1. Nb2Zr (P6_3/mmc): r2SCAN+D4 E_form 0.03 eV atom⁻¹
2. Dy9S8F11 (Imm2): r2SCAN+rVV10 with independent particles and HSE06's gap, at long wavelengths zero-frequency birefringence at the independent-particle level 0.178, independent-particle refractive index in the long-wavelength limit 2.27
3. CsLuMg6S8 (R-3m): HSE06 net magnetization 0.00 μB/atom
4. ZnLuF5 (C2/c): r²SCAN B0 102 GPa
5. Ba3C6NF2 (R3m): r²SCAN minimum plasma frequency over polarization directions 0.22 eV, Ep,mid/Ep,max of the three principal plasma energies 1, solar absorption efficiency of a flat surface 66 %, visible light transmittance of a film 200 nm thick 24 %, Q_LSP (−ε′/ε″) at 555 nm 0.00, reflectance at 555 nm 7 %
6. Sc2O2Te (I4/mmm): HSE06 calculated VBM–CBM gap 0.55 eV
7. BiSb (Fm-3m): r2SCAN+rVV10 E_form 0.04 eV atom⁻¹
8. SnRb2Cl2F2(101) surface (Pnma): r2SCAN+rVV10 surface energy γ 0.25 J/m2
9. Mg2Ni3O8 (C2/m): r2SCAN's bands fitted to HSE06's (with spin-orbit coupling) Eg used (HSE06+SOC) 2.60 eV
10. Pd6ZrY(10-11) surface (P6_3/mmc): r²SCAN surface energy γ 1.77 J/m2
11. LaAgOTe (P4/mmm): r²SCAN calculated smallest direct band-gap energy Eg,dir 1.09 eV
12. TaDyN2(10-12) surface (P6_3/mmc): r²SCAN work function Φ 3.47 eV